YSc2InN4 (R3m) by DFT (PBEsol) -> C33 367.2 GPa, C44 101.1 GPa, Hill-averaged Poisson ratio 0.245, polycrystalline longitudinal sound velocity 7.672 km/s, transverse acoustic velocity v_T in polycrystalline form 4.457 km/s, Debye temperature from elastic constants 638.5 K
Zn₃Se₂Te (No. 156) by rVV10 -> computed band gap 0.33 eV
TaIrRhZn (I-4m2) by r2SCAN meta-GGA -> ρ(300 K) 11.7 micro-ohm cm
SrCaNCl (No. 166) by HSE12s -> computed band gap 3.21 eV
Ti (P6/mmm), -1.2% uniaxial strain along [1-100] by spline MEAM (force field) -> strain energy 0.921 meV/atom, applied uniaxial stress (σ > 0 for tension) -1.460 GPa
ordered In₀.₂₅Ga₀.₇₅P₀.₅As₀.₅ (No. 156), at 1 GPa by PET-OMAD-S (machine-learned potential) -> atomic volume 22.4 Å^3/atom
AlB₂N₃ (No. 8), -1% uniaxial strain along [100] by rev-vdW-DF2 -> atomic volume 8.6 Å^3/atom
M'-YTaO₄ (No. 13), -2% biaxial strain in the (100) plane by HSE06+BSE (remark: doubtful: the result may have an error that comes from the set-up or the analysis) -> lowest bright exciton energy 5.150 eV
Zn3Ga2 (P-3m1) by HISS+SOC -> softest optical mode frequency at q = 0 (negative if unstable) 62.83 1/cm
NbSbO₅ (No. 85) by RS-DDH -> computed band gap 4.31 eV
Ca₂Ga₃Zn (No. 8) by DFT-LDA -> atomic volume 19.5 Å^3/atom
Rb₂NbSeI₂Br₃ (No. 42) by PET-MAD-S 1.6 (machine-learned potential) (remark: without LO-TO splitting) -> top zone-centre optical mode 341 1/cm
FrYSe₂ (No. 166), +1.6% uniaxial strain along [11-20], other dimensions held by HSE06 hybrid DFT (remark: without LO-TO splitting) -> top zone-centre optical mode 199 1/cm
Cd5SSe4 (I4/mmm) by BEEF-vdW -> atomic volume 23.8 Å^3/atom
CaReBr₅Cl (No. 1), on the lattice of CaMnBr5Cl by r²SCAN+rVV10 -> mean nearest-neighbor separation 2.507 Å, avg. NN distance at the Re site (6 neighbors) 2.497 Å
LaBi2O4Br (P4/mmm), on the lattice of YBi2O4Br by PBE0-1/3+SOC -> computed E_g^dir 3.964 eV